Simulation summary

compound	space group	system	functional	result	observed
Zn$_{2}$GeSiAs$_{4}$	I$\bar{4}$	carriers: electrons	full matrix elements in PBEsol, on HSE06's bands	electron mobility from full matrix elements 1800 cm²/(V s)	-
CuBSeS	Cc	-	r2SCAN	formation energy -0.31 eV per atom	-
Y5AuTe4	I4/m	(001) surface	r2SCAN+rVV10	surface energy 0.70 J/m²	-
Rh$_{3}$Sn$_{2}$	P$\bar{3}$m1	-	the Boltzmann equation for a metal (on r2SCAN's electron-phonon coupling, with PBEsol's spin-orbit correction)	mean free path of electrons at 300 K 30.2 nm; phonon-limited resistivity at 300 K 7.58 μΩ cm; resistivity at 300 K of a square wire 8 nm wide in r2SCAN, with any correction for spin-orbit coupling 23.6 μΩ cm; Drude lifetime of the electrons at 300 K in r2SCAN, with any correction for spin-orbit coupling 37.0 fs; ratio of the highest to the lowest resistivity by direction in r2SCAN, with any correction for spin-orbit coupling 1.95; phonon-limited resistivity at 300 K along the best direction in r2SCAN, with any correction for spin-orbit coupling 6.35 μΩ cm	-
Ga$_{2}$Te$_{3}$	Cc	-	r2SCAN	lattice thermal conductivity along a at 300 K by the Boltzmann equation in r2SCAN 3.51 W/(m K); lattice thermal conductivity along b at 300 K by the Boltzmann equation in r2SCAN 2.68 W/(m K); lattice thermal conductivity along c at 300 K by the Boltzmann equation in r2SCAN 3.74 W/(m K); free path beyond which half of the heat is carried at 300 K by the Boltzmann equation in r2SCAN 78.1 nm; mean lattice thermal conductivity with one isotope of each element at 300 K by the Boltzmann equation in r2SCAN 3.31 W/(m K); share of the heat-carrying phonons' scattering that is by four-phonon collisions at 300 K by the Boltzmann equation in r2SCAN 11.5 %	Ga2Te3 (sphalerite, F-43m): thermal conductivity 1.4 W/(m K) (approximate); Ga2Te3 (α, F-43m): thermal conductivity 0.47 W/(m K) (300 K)
Sc$_{2}$TeO$_{6}$	P321	-	r2SCAN	static dielectric constant 14.6	-
Ba5SbI4	I4/m	-	r2SCAN+rVV10	spin polarisation of the current, negative for the minority spin 0.00 %; root-mean-square Fermi velocity 6.31 10⁵ m/s; lowest plasma frequency of any direction 3.35 eV; resistivity times mean free path 25.6 10⁻¹⁶ Ω m²; resistivity times mean free path, along the best axis 21.1 10⁻¹⁶ Ω m²; resistivity times mean free path, along the worst axis 28.6 10⁻¹⁶ Ω m²	-
Hf$_{3}$GeO$_{8}$	I$\bar{4}$2m	-	AMSET (on r2SCAN's bands)	mobility of electrons in the photodiode 8.1 cm²/(V s); mobility of holes in the photodiode 3.4 cm²/(V s)	-
Gd$_{5}$Ni$_{2}$Sb	I4/mcm	(105) face	r2SCAN+rVV10	surface energy 1.14 J/m²	-
Pt$_{4}$B	P4/nmm	-	r2SCAN	magnetic moment 0.00 μB per atom	-
CdAlON	Pmc21	-	r2SCAN	free path beyond which half of the heat is carried at 300 K by the Boltzmann equation in r2SCAN 128.5 nm; share of the heat-carrying phonons' scattering that is by four-phonon collisions at 300 K by the Boltzmann equation in r2SCAN 9.0 %	-
La3ZnGa2	P-3m1	-	r2SCAN	volume 26.8 Å³ per atom	-